Calculated properties

4H-SiC, H_i-Mg_Si complex, 4H polytype, -1 charge state, Si site with 4 C neighbors at 1.88–1.89 Å; r2SCAN (remark: such values missed their lab check); ΔEB(Si 2p) relative to the perfect crystal (initial state, mean of 2 atoms 3.1 Å from the defect centre): -0.61 eV; initial-state Si 2p core-level binding energy shift relative to the pristine crystal, averaged over 2 atoms at 3.3 Å from the defect center (lower value of 2 inequivalent site types at that distance): -0.62 eV; Si 2p BE(defective) − BE(pristine), initial state only, single atom, higher-valued of 2 kinds of site at 3.3 Å from the defect centre: -0.53 eV; ΔEB(C 1s) relative to the perfect crystal (initial state, mean of 2 atoms 3.3 Å from the defect centre): -0.26 eV; ΔEB(C 1s) w.r.t. perfect bulk (initial-state approx., 1 atom, 3.5 Å from defect center): -0.19 eV; ΔEB(Si 2p) relative to the perfect crystal (initial state, mean of 2 atoms 3.5 Å from the defect centre): -0.58 eV
β-Si3N4, V_N-P_Si complex, charge state 0, at the N site coordinated by 3 Si at 1.73–1.74 Å; r2SCAN (remark: such values missed their lab check; the frozen core may make Si's shifts 10 to 20% too large); ΔEB(Si 2p) w.r.t. perfect bulk (initial-state approx., 1 atom, 4.4 Å from defect center): -0.25 eV; ΔEB(Si 2p) w.r.t. perfect bulk (initial-state approx., 1 atom, 5.2 Å from defect center): -0.27 eV
zincblende Si0.5Ge0.5 [F-43m, no. 216], H_i-V_Si complex, chemically ordered alloy, defect charge -3; r2SCAN (remark: such values missed their lab check; one k-point can split like atoms by about 0.3 eV; the frozen core may make Si's shifts 10 to 20% too large); ΔEB(Si 2p) w.r.t. perfect bulk (initial-state approx., 1 atom, 3.5 Å from defect center): -0.67 eV; ΔEB(Si 2p) relative to the perfect crystal (initial state, mean of 2 atoms 3.6 Å from the defect centre): -0.67 eV; ΔEB(Si 2p) relative to the perfect crystal (initial state, mean of 2 atoms 3.8 Å from the defect centre): -0.88 eV; ΔEB(Si 2p) relative to the perfect crystal (initial state, mean of 4 atoms 3.9 Å from the defect centre): -0.88 eV; ΔEB(Si 2p) w.r.t. perfect bulk (initial-state approx., 1 atom, 4.2 Å from defect center): -0.90 eV; ΔEB(Si 2p) relative to the perfect crystal (initial state, mean of 2 atoms 4.3 Å from the defect centre): -0.90 eV
alpha-quartz SiO2 [P3221], B on Si's site next to interstitial Na, charge 0; r2SCAN (remark: such values missed their lab check); ΔEB(Si 2p) w.r.t. perfect bulk (initial-state approx., 1 atom, 4.1 Å from defect center): 0.48 eV